DFT results

According to PBEsol, Zr4SiSn (#97) has a near-Fermi-level density of states (DOS, window half-width ≈ 0.2 eV) of 0.522 states/eV per atom, a G_Hill of 81.33 GPa, a VRH Young's modulus of 199.9 GPa, a C11 of 205.2 GPa, a C12 of 78.00 GPa and a C13 of 74.92 GPa. According to HSE06, HfSn2 (#140) has a near-Fermi-level density of states (DOS, window half-width ≈ 0.2 eV) of 0.414 states/eV per atom. According to r²SCAN+D3(BJ)-ATM, PdMg5 (#189) has a near-Fermi-level density of states (DOS, window half-width ≈ 0.2 eV) of 0.353 states/eV per atom. According to PBEsol, HfLuB4 (Pmmm) (on the lattice of HfZrB4) has a near-Fermi-level density of states (DOS, window half-width ≈ 0.2 eV) of 0.188 states/eV per atom. According to PBEsol, CrCo2Al (#225) (+1% biaxial strain in the (001) plane) has a near-Fermi-level density of states (DOS, window half-width ≈ 0.2 eV) of 0.999 states/eV per atom, an average Fermi velocity of 1.240 10⁵ m/s, a spin polarisation in the vicinity of the Fermi level of 99.35 %, a highest spin magnetic moment among all atomic sites of 1.472 μ_B, an E_strained − E_unstrained of 1.684 meV per atom and an average in-plane stress (tensile positive) of 2.343 GPa. At the SCAN+rVV10 level, CaYTiPt2 (I-4m2) (on the lattice of CaScTiPt2) shows a near-Fermi-level density of states (DOS, window half-width ≈ 0.2 eV) of 0.714 states/eV per atom. According to HSE12s, HfAu5Al (#123) has a near-Fermi-level density of states (DOS, window half-width ≈ 0.2 eV) of 0.408 states/eV per atom. At the MS-B86bl level, MgTiZr2C (P4/mmm) (on the lattice of MgScZr2C) shows a near-Fermi-level density of states (DOS, window half-width ≈ 0.2 eV) of 0.582 states/eV per atom. At the LDA level, CaCu5-type SrPt5 (+2.4% biaxial strain in the (10-10) plane) shows a near-Fermi-level density of states (DOS, window half-width ≈ 0.2 eV) of 0.660 states/eV per atom. At the LDA level, PbZnSnTe3 (#44) shows a near-Fermi-level density of states (DOS, window half-width ≈ 0.2 eV) of 0.225 states/eV per atom. According to r2SCAN, TiIn6 (Fm-3m) has a near-Fermi-level density of states (DOS, window half-width ≈ 0.2 eV) of 0.609 states/eV per atom. According to optB88-vdW, Zn8PdPt (#83) has a near-Fermi-level density of states (DOS, window half-width ≈ 0.2 eV) of 0.207 states/eV per atom.